Ho2S3 (P21/m): theory against experiment

Density. Calculations give 6.05 g/cm³ with DFT-r2SCAN. In the lab it is 5.92 g/cm³ (monoclinic) and 6.06 g/cm³ (δ).